## alpha-quartz SiO₂, substitutional Al on the Si site paired with an O vacancy defect, charge +1, atom: Al with 3 O at 1.65 to 1.68 Å, part of the defect
PBEsol ΔSCF on r²SCAN geometries results
remark: such values missed their lab check, which had only other elements; an unsure alignment
Al 2p XPS chemical shift vs. Al on the Si site (q = -1): 3.08 eV

## amorphous Al2O3 between Ru(0001) electrodes, Al atom (bonded to 4 O at 1.74 to 1.77 Å; 4.4 Å into the amorphous Al2O3 from the electrode's outer plane) in a stack
LAK ΔSCF on r²SCAN geometries results
remark: atoms' shifts narrowly missed their lab check; one small model of the interface; the stack has a lower, rebuilt form; the shift's zero is unsure by a few tenths of an eV; the frozen core made Al's shifts 12% off in test molecules
core-level shift (CLS) of Al 2p from its mean binding energy in amorphous Al₂O₃ between 3 and 5.5 Å from the metal: 0.32 eV

## w-AlN, substitutional Zr on the Al site, charge +1, atom: Al with 4 N at 1.88 to 1.96 Å, 4.9 Å from the defect
PBEsol ΔSCF on r²SCAN geometries results
remark: such values missed their lab check, which had only other elements
Al 2p core-level shift (CLS) referenced to the ideal bulk crystal: 0.57 eV

## bixbyite In2O3 (Ia-3), Al on In's site next to Si on In's site, charge +1, on the In site with 6 O at 2.18 Å and the In site with 6 O at 2.13 to 2.23 Å, atom: Al with 5 O at 1.84 to 1.96 Å, part of the defect
HSE06 ΔSCF on r²SCAN geometries results
remark: such values missed their lab check, which had only other elements
Al 2p XPS chemical shift vs. Al on the In site (q = 0): 0.15 eV

## rhombohedral LaAlO₃, aluminum–oxygen divacancy, charge -1, atom: Al with 6 O at 1.82 to 1.92 Å, 3.8 Å from the defect
r²SCAN ΔSCF results
remark: such values missed their lab check, which had only other elements
Al 2p core-level shift (CLS) referenced to the ideal bulk crystal: -0.44 eV
initial-state term of ΔEB(Al 2p) (defective minus perfect crystal): -0.42 eV
final-state contribution to the Al 2p core-level shift relative to the perfect crystal: -0.02 eV

## amorphous Al2O3 on amorphous SiO2, Al atom (bonded to 4 O at 1.73 to 1.80 Å; 2.4 Å from the defect's centre; 0.9 Å into the amorphous Al2O3 from the interface) at interstitial H (charge +1; 0.4 Å into the amorphous Al2O3 from the interface) in a stack
PBEsol ΔSCF on HSE06 geometries results
remark: atoms' shifts narrowly missed their lab check; one small model of the interface; the frozen core made Al's shifts 12% off in test molecules
Al 2p chemical shift from the average binding energy in the bulk-like region of the amorphous Al₂O₃ in the absence of the defect: 1.07 eV
Al 2p core-level shift in the initial-state approximation, relative to the average for atoms inside the amorphous Al₂O₃ in the absence of the defect: 0.88 eV
ΔBE(Al 2p), final-state component, w.r.t. avg. BE inside defect-free a-Al₂O₃: 0.19 eV

## Al₂O₃ on (0001) GaN, Al atom (bonded to 1 H at 1.80 Å and 5 O at 1.87 to 2.03 Å; bonded to the added H; 4.2 Å into the amorphous Al2O3 from the interface at the N face (000-1) of GaN) at interstitial H (charge -1; 5.0 Å into the amorphous Al2O3 from the interface at the N face (000-1) of GaN) in a stack
PBEsol ΔSCF on HSE06 geometries results
remark: atoms' shifts narrowly missed their lab check; one small model of the interface; the glass has partly ordered; the frozen core made Al's shifts 12% off in test molecules
Al 2p chemical shift from the average binding energy in the bulk-like region of the amorphous Al₂O₃ in the absence of the defect: -0.27 eV
Al 2p core-level shift in the initial-state approximation, relative to the average for atoms inside the amorphous Al₂O₃ in the absence of the defect: 0.00 eV
ΔBE(Al 2p), final-state component, w.r.t. avg. BE inside defect-free a-Al₂O₃: -0.27 eV

## amorphous ZrO2 on amorphous Al2O3, Al atom (bonded to 1 H at 1.71 Å and 5 O at 1.82 to 1.92 Å; bonded to the added H; 0.1 Å into the amorphous Al2O3 from the interface) at interstitial H (charge -1; 0.3 Å into the amorphous ZrO2 from the interface) in a stack
PBEsol ΔSCF on HSE06 geometries results
remark: atoms' shifts narrowly missed their lab check; one small model of the interface; the frozen core made Al's shifts 12% off in test molecules
Al 2p BE shift vs. the same atom without the defect: -0.59 eV
initial-state part of the defect-induced Al 2p BE shift (same atom, with vs. without the defect): -0.46 eV
ΔEB^final(Al 2p), screening term only, vs. the same atom without the defect: -0.13 eV